At the PBE+D3 level, a N substitutional on O (next to 3 Ca and 3 Sr) in CaSr2O3 [P-3m1] (biaxial ε∥ = -2.4% in (0001) ({111} in cubic indices), 1/12 substitution) (remark: doubtful) shows a net spin moment of the cell of 1 μB.